crystal, space group, system, expt., theory, remark, result
monoclinic Ga3 N8 V3, "Pm, #6", "point defect Si_N (site 3 of 8), substituted fraction x = 1/16", -, LDA, -, calculated width of the largest electronic gap close to E_F 0.314 eV; calculated highest occupied to lowest unoccupied eigenvalue gap 0.000 eV
hexagonal Al1 B2, "P6/mmm, #191", "point defect Fe_Al, substituted fraction x = 1/8", -, PBEsol, -, energy of substitution -0.22 eV
rhombohedral Au1 Mg5, "R32, #155", "point defect v_Mg⁰ (next to 2 Au and 10 Mg), 24-atom host supercell", -, r²SCAN+rVV10, -, density of states N(E) averaged over approximately E_F ± 0.4 eV 0.341 states/eV per atom
monoclinic Cd1 Hg4 Se6 Zn1, "Cm, #8", "point defect P_Se (site 4 of 4), doped with 16.7% phosphorus", -, PBEsol, -, calculated highest occupied to lowest unoccupied eigenvalue gap 0.000 eV
monoclinic Al1 B4 Ir4 Zn1, "C2/m, #12", "point defect v_B⁰ (site 1 of 2), 30-atom host supercell", -, r2SCAN, "doubtful: the average over energy may be far from the value at the Fermi level itself, and can even change the other way", density of states N(E) averaged over approximately E_F ± 0.4 eV 0.187 states/eV per atom
triclinic Ge2 O8 Si1 Sn1, "P1̄, #2", -, -, r2SCAN, -, formation energy per atom -2.03 eV per atom
trigonal Al1 In2 P3, "P3m1, #156", "point defect v_P⁰ (next to 4 In), 24-atom host supercell", -, PBE, "doubtful: the moment doesn't fit the electron count, so bands are partly filled on this k-mesh", total spin moment per cell 0.637 μ_B; highest spin magnetic moment among all atomic sites 0.035 μ_B
rhombohedral Cd2 S1 Se1, "R3m, #160", "point defect Sᵢ⁰, 28-atom host supercell, chemical potentials taken from the elemental phases", -, PBEsol, -, ΔE_f 1.26 eV
monoclinic C1 N3 Zr4, "P2/m, #10", -, -, PBEsol, -, density of states N(E) averaged over approximately E_F ± 0.4 eV 0.283 states/eV per atom
trigonal C1 Ta1, "P3m1, #156", "point defect Taᵢ⁰, C-rich environment, 30 atoms per supercell", -, PET-MAD-S 1.6 (machine-learned potential), -, ΔE_f 2.89 eV
monoclinic As3 Ga2 In3 Sb2, "Cm, #8", "point defect As_In⁰ (next to 1 As and 3 Sb), 30-atom host supercell", -, r²SCAN+D4, doubtful, total spin moment per cell 0.222 μ_B; highest spin magnetic moment among all atomic sites 0.048 μ_B
tetragonal Cu1 O2 Sn1, "P4mm, #99", "sheet, layer number N = 1", -, PBE+D3(BJ), -, formation energy per atom -0.69 eV per atom
orthorhombic O4 Si1 Sn1, "Cmmm, #65", "point defect Ga_Sn, substituted fraction x = 1/4", -, PET-OMAD-S (machine-learned potential), -, energy of substitution 0.64 eV
orthorhombic Al2 Co1 Ni1, "Pmma, #51", -, -, PBEsol, -, lattice parameter a 4.046 Å; length of lattice vector b 2.806 Å; unit-cell edge length c 8.109 Å; mass density 6.191 g cm⁻³; average nearest-neighbour interatomic distance 2.452 Å; minimum nearest-neighbour distance 2.447 Å
wurtzite GaN, "P6₃mc, #186", "(101̄0) surface plane, 5.5 Å slab", GaN (P63mc): ionisation energy 7.5 eV (p-type; sum of electron affinity and band gap), PBEsol, -, E_vac − E_VBM 5.79 eV
orthorhombic Co1 Fe2 Pt1, "Immm, #71", "(010) surface plane, 6.4 Å slab", -, LDA, -, density of states N(E) averaged over approximately E_F ± 0.2 eV 1.166 states/eV per atom; spin polarization near the Fermi level -68.00 %; highest spin magnetic moment among all atomic sites 2.843 μ_B